transition-state theory on HSE06-D3(BJ)//r²SCAN+rVV10 run on a-SiO2 (4.1 OH/nm²), reaction O-H* + Ru(cymene)(chd) → O-Ru(chd)(cymene·H)* (Ru(cymene)(chd) = (1,3-cyclohexadiene)(p-cymene)ruthenium) at a full inhibitor layer of bis(dimethylamino)dimethylsilane (bound by SiMe2(NMe2)2 + H* → SiC4H12N* + C2H7N; 2.1 per nm²), supercell area 1.45 nm², p_gas = 10 Pa (remark: not checked against measurements; from a constrained structure, not a true saddle; one patch of a glass that a learned potential made; the slab has a lower form; with estimated vibrations) finished: log10(k/s⁻¹) from the adsorbed state at 250 °C = -9.5
transition-state theory on ωB97M-V//r²SCAN+rVV10 run on non-crystalline Si3N4 with 4.3 surface NH2 and 4.3 surface NH per square nanometer, reaction [C5H7O2]* + Ru(EtCp)2 → EtCp* + [C5H7O2]Ru(EtCp) (Ru(EtCp)2 = bis(ethylcyclopentadienyl)ruthenium) at a full inhibitor layer of acetylacetone (enol) (bound by Hacac + NH2* → C5H7O2* + NH3; 3.4 per nm²), supercell area 1.16 nm², p_gas = 10 Pa (remark: not checked against measurements; from a constrained structure, not a true saddle; its edge-sharing tetrahedra may be unusually reactive; one patch of a glass that a learned potential made; the slab has a lower form; with estimated vibrations) finished: log10(k/s⁻¹) from the adsorbed state at 250 °C = -64.9